DFT results

P in place of one Si atom 4.5 Å below the Si-terminated hexagonal MoSi2(10-11) surface was studied in BEEF-vdW on rescaled rev-vdW-DF2 geometries (remark: the same calculation in rev-vdW-DF2 missed its lab check on pure metals), where its substitutional incorporation energy (P source: gaseous PH3 minus 3/2 H2, Si sink: crystalline Si) equals 0.14 eV. Zn substituting for one Ti atom at a depth of 1.8 Å in Si-terminated C54 TiSi2(111) (a < b < c setting, Zn relaxes off-site) was studied in r²SCAN+rVV10 on rescaled rev-vdW-DF2 geometries (remark: the same calculation in rev-vdW-DF2 missed its lab check on pure metals; the clean surface is partly reconstructed), where its substitution energy of Zn for Ti relative to bulk Zn and bulk Ti equals 2.68 eV and its E_seg (vs. equivalent site 4.7 Å deep, negative when this site is preferred) equals -0.95 eV. a single substitutional P impurity in the surface plane of Rh(110) was studied in r²SCAN+rVV10 on rescaled rev-vdW-DF2 geometries (remark: the same calculation in rev-vdW-DF2 missed its lab check on pure metals), where its substitutional incorporation energy (P source: gaseous PH3 minus 3/2 H2, Rh sink: crystalline Rh) equals -2.54 eV and its E_seg (vs. equivalent site 5.2 Å deep, negative when this site is preferred) equals -2.05 eV. Within RPBE on rescaled rev-vdW-DF2 geometries, one Ru atom filling a single Si vacancy 2.5 Å beneath the Ni/Si-terminated (111) facet of NiSi (ruthenium atom shifts off its nominal site on relaxing, crystal axes b < a < c) (remark: the same calculation in rev-vdW-DF2 missed its lab check on pure metals; a whole plane shifted sideways, so it may depend on the slab's size) is found to have a substitution energy of Ru for Si relative to bulk Ru and bulk Si of 1.45 eV and an E_seg (vs. equivalent site 4.9 Å deep, negative when this site is preferred) of -0.81 eV.